When the neutral Hf self-interstitial in cubic Hf (Fm-3m) (27 atoms/cell) is calculated with DFT (PBE), the near-Fermi-level density of states (DOS, window half-width ≈ 0.4 eV) is 1.275 states/eV per atom.
When monoclinic BaSe2(010) (C2/c) (thickness t = 4.8 Å) is calculated with r²SCAN+D3(BJ), the ionization potential (IP) is 5.50 eV.